Stillinger-Weber (force field) predicts that a sheet of WMo2S4TeSe (-1.5% biaxial strain in its plane) has an energy relative to the unstrained structure of 5.494 meV/atom and a mean in-plane stress (σxx + σyy)/2 (negative in compression) of -2.028 N/m.